Simulation summary

Al–Ce co-doped polar o-phase ZrO2 (Pca2_1) with Al on 6.25% and Ce on 3.12% of cation sites, compensated by vacancies on 1.56% of O sites, stress-free, one quasi-random Zr29Al2CeO63 cell, uniform polarization reversal through the tetragonal structure by r2SCAN+rVV10 → mean anion travel with respect to the cation sublattice 0.476 Å, average effective charge carried by an anion during switching -1.96 e
Y-doped polar orthorhombic ZrO2 (Pca2₁) with Y on 6.25% of cation sites and charge-compensating vacancies on 1.56% of O sites, (001) film at 0% biaxial strain, one quasi-random Zr30Y2O63 cell, uniform polarization reversal with the polar and spacer layers swapping roles by r2SCAN+rVV10 → mean anion travel with respect to the cation sublattice 0.524 Å, average effective charge carried by an anion during switching -1.97 e
titanium-doped ZrO2 in the polar Pca2_1 phase, Ti on 6.25% of cation sites, (111) film at -1% biaxial strain, one quasi-random Zr30Ti2O64 cell, uniform polarization reversal through the tetragonal structure by r2SCAN+rVV10 → mean anion travel with respect to the cation sublattice 0.583 Å, average effective charge carried by an anion during switching -1.98 e
Bi-doped polar orthorhombic ZrO2 (Pca2₁) with Bi on 6.25% of cation sites and charge-compensating vacancies on 1.56% of O sites, stress-free, one quasi-random Zr30Bi2O63 cell, uniform polarization reversal through the tetragonal structure by r2SCAN+rVV10 → mean anion travel with respect to the cation sublattice 0.518 Å, average effective charge carried by an anion during switching -1.96 e
Mn-doped polar orthorhombic HfO2 (Pca2₁) with Mn on 6.25% of cation sites and charge-compensating vacancies on 3.12% of O sites, stress-free, one quasi-random Hf30Mn2O62 cell, uniform polarization reversal through the tetragonal structure by r2SCAN+rVV10 → mean anion travel with respect to the cation sublattice 0.512 Å, average effective charge carried by an anion during switching -1.94 e
polar orthorhombic (Pca21) HfO2 with Cd on 3.12% of the cation sites and compensating vacancies on 1.56% of the O sites, stress-free, one quasi-random Hf31CdO63 cell, uniform polarization reversal with the polar and spacer layers swapping roles by r2SCAN+rVV10 → mean anion travel with respect to the cation sublattice 0.553 Å, average effective charge carried by an anion during switching -1.95 e
polar orthorhombic (Pca21) HfO2 with Ce on 6.25% of the cation sites, (001) film at +2% biaxial strain, one quasi-random Hf30Ce2O64 cell, uniform polarization reversal with oxygen crossing the cation planes, through Pbcm by r2SCAN+rVV10 → mean anion travel with respect to the cation sublattice 0.736 Å, average effective charge carried by an anion during switching -2.11 e
La–Sc co-doped polar o-phase HfO2 (Pca2_1) with La on 6.25% and Sc on 6.25% of cation sites, compensated by vacancies on 3.12% of O sites, stress-free, one quasi-random Hf28La2Sc2O62 cell, uniform polarization reversal with oxygen crossing the cation planes, through Pbcm by r2SCAN+rVV10 → mean anion travel with respect to the cation sublattice 0.702 Å, average effective charge carried by an anion during switching -2.04 e
Gd–Sc co-doped polar o-phase HfO2 (Pca2_1) with Gd on 3.12% and Sc on 3.12% of cation sites, compensated by vacancies on 1.56% of O sites, stress-free, one quasi-random Hf30GdScO63 cell, uniform polarization reversal with oxygen crossing the cation planes, through Pbcm by r2SCAN+rVV10 → mean anion travel with respect to the cation sublattice 0.700 Å, average effective charge carried by an anion during switching -2.03 e
polar orthorhombic (Pca21) ZrO2 with Ga on 6.25% of the cation sites and Ta on 6.25% of the cation sites, stress-free, one quasi-random Zr28Ga2Ta2O64 cell, uniform polarization reversal with the polar and spacer layers swapping roles by r2SCAN+rVV10 → mean anion travel with respect to the cation sublattice 0.514 Å, average effective charge carried by an anion during switching -1.97 e
ZrO2 (Pca2₁), (111) film at -1% biaxial strain, uniform polarization reversal with oxygen crossing the cation planes, through Pbcm by r2SCAN+rVV10 → mean anion travel with respect to the cation sublattice 0.674 Å, average effective charge carried by an anion during switching -2.02 e
Gd–Sc co-doped polar o-phase ZrO2 (Pca2_1) with Gd on 3.12% and Sc on 3.12% of cation sites, compensated by vacancies on 1.56% of O sites, stress-free, one quasi-random Zr30GdScO63 cell, uniform polarization reversal through the tetragonal structure by r2SCAN+rVV10 → mean anion travel with respect to the cation sublattice 0.541 Å, average effective charge carried by an anion during switching -1.97 e
In- and Nb-codoped o-Hf0.5Zr0.5O2 (Pca2₁), In at 12.5% and Nb at 12.5% of the cation sublattice, stress-free, one quasi-random Hf12Zr12In4Nb4O64 cell, uniform polarization reversal through the tetragonal structure by r2SCAN+rVV10 → mean anion travel with respect to the cation sublattice 0.566 Å, average effective charge carried by an anion during switching -1.97 e
silicon-doped Hf0.5Zr0.5O2 in the polar Pca2_1 phase, Si on 6.25% of cation sites, (001) film at -3% biaxial strain, one quasi-random Hf15Zr15Si2O64 cell, uniform polarization reversal with the polar and spacer layers swapping roles by r2SCAN+rVV10 → mean anion travel with respect to the cation sublattice 0.560 Å, average effective charge carried by an anion during switching -2.02 e
polar orthorhombic (Pca21) Hf0.5Zr0.5O2 with La on 6.25% of the cation sites and compensating vacancies on 1.56% of the O sites, (111) film at +2% biaxial strain, one quasi-random Hf15Zr15La2O63 cell, uniform polarization reversal with the polar and spacer layers swapping roles by r2SCAN+rVV10 → mean anion travel with respect to the cation sublattice 0.443 Å, average effective charge carried by an anion during switching -1.95 e
polar orthorhombic (Pca21) HfO2 with Zr on 25% of the cation sites, with the dopants filling adjacent cation planes in turn, normal to the polar phase's a axis, stress-free, Hf24Zr8O64 cell, uniform polarization reversal with the polar and spacer layers swapping roles by r2SCAN+rVV10 → mean anion travel with respect to the cation sublattice 0.574 Å, average effective charge carried by an anion during switching -1.95 e
polar orthorhombic (Pca21) ZrO2 with La on 6.25% of the cation sites and compensating vacancies on 1.56% of the O sites, with the dopants filling adjacent cation planes in turn, normal to the polar phase's b axis, stress-free, Zr30La2O63 cell, uniform polarization reversal with the polar and spacer layers swapping roles by r2SCAN+rVV10 → mean anion travel with respect to the cation sublattice 0.516 Å, average effective charge carried by an anion during switching -1.96 e
V,N-codoped polar orthorhombic HfO2 (Pca2₁) with V on 12.5% of cation sites and N on 6.25% of anion sites, stress-free, one quasi-random Hf28V4O60N4 cell, uniform polarization reversal through the tetragonal structure by r2SCAN+rVV10 (remark: the tetragonal structure is distorted) → mean anion travel with respect to the cation sublattice 0.430 Å, average effective charge carried by an anion during switching -1.89 e
La- and Nb-codoped o-HfO2 (Pca2₁), La at 12.5% and Nb at 12.5% of the cation sublattice, stress-free, one quasi-random Hf24La4Nb4O64 cell, uniform polarization reversal through the tetragonal structure by r2SCAN+rVV10 → mean anion travel with respect to the cation sublattice 0.551 Å, average effective charge carried by an anion during switching -1.97 e
Sr-doped polar orthorhombic ZrO2 (Pca2₁) with Sr on 3.12% of cation sites and charge-compensating vacancies on 1.56% of O sites, stress-free, one quasi-random Zr31SrO63 cell, uniform polarization reversal through the tetragonal structure by r2SCAN+rVV10 → mean anion travel with respect to the cation sublattice 0.527 Å, average effective charge carried by an anion during switching -1.97 e
Al- and Ta-codoped o-Hf0.5Zr0.5O2 (Pca2₁), Al at 6.25% and Ta at 6.25% of the cation sublattice, stress-free, one quasi-random Hf14Zr14Al2Ta2O64 cell, uniform polarization reversal through the tetragonal structure by r2SCAN+rVV10 (remark: the tetragonal structure is distorted) → mean anion travel with respect to the cation sublattice 0.512 Å, average effective charge carried by an anion during switching -1.96 e
polar orthorhombic (Pca21) ZrO2 with Ce on 9.38% of the cation sites, stress-free, one quasi-random Zr29Ce3O64 cell, uniform polarization reversal with oxygen crossing the cation planes, through Pbcm by r2SCAN+rVV10 → mean anion travel with respect to the cation sublattice 0.742 Å, average effective charge carried by an anion during switching -2.03 e
Pb-doped polar orthorhombic HfO2 (Pca2₁) with Pb on 9.38% of cation sites and charge-compensating vacancies on 4.69% of O sites, stress-free, one quasi-random Hf29Pb3O61 cell, uniform polarization reversal with oxygen crossing the cation planes, through Pbcm by r2SCAN+rVV10 → mean anion travel with respect to the cation sublattice 0.658 Å, average effective charge carried by an anion during switching -2.11 e
wurtzite AlN with Er on 4.17% of the cation sites, stress-free, one quasi-random Al46Er2N48 cell, uniform polarization reversal through the layered hexagonal structure by r2SCAN+rVV10 → mean anion travel with respect to the cation sublattice 1.176 Å, average effective charge carried by an anion during switching -2.97 e
polar orthorhombic (Pca21) ZrO2 with Ge on 6.25% of the cation sites, (001) film at 0% biaxial strain, one quasi-random Zr30Ge2O64 cell, uniform polarization reversal with the polar and spacer layers swapping roles by r2SCAN+rVV10 → mean anion travel with respect to the cation sublattice 0.466 Å, average effective charge carried by an anion during switching -1.94 e
Ni-doped polar orthorhombic Hf0.5Zr0.5O2 (Pca2₁) with Ni on 9.38% of cation sites and charge-compensating vacancies on 4.69% of O sites, stress-free, one quasi-random Zr15Hf14Ni3O61 cell, uniform polarization reversal with oxygen crossing the cation planes, through Pbcm by r2SCAN+rVV10 → mean anion travel with respect to the cation sublattice 0.775 Å, average effective charge carried by an anion during switching -2.00 e
Nb,N-codoped polar orthorhombic Hf0.5Zr0.5O2 (Pca2₁) with Nb on 12.5% of cation sites and N on 6.25% of anion sites, stress-free, one quasi-random Hf14Zr14Nb4O60N4 cell, uniform polarization reversal through the tetragonal structure by r2SCAN+rVV10 (remark: the tetragonal structure is distorted) → mean anion travel with respect to the cation sublattice 0.574 Å, average effective charge carried by an anion during switching -1.97 e
Ca-doped polar orthorhombic Hf0.5Zr0.5O2 (Pca2₁) with Ca on 3.12% of cation sites and charge-compensating vacancies on 1.56% of O sites, (111) film at -1% biaxial strain, one quasi-random Zr16Hf15CaO63 cell, uniform polarization reversal with oxygen crossing the cation planes, through Pbcm by r2SCAN+rVV10 → mean anion travel with respect to the cation sublattice 0.683 Å, average effective charge carried by an anion during switching -2.01 e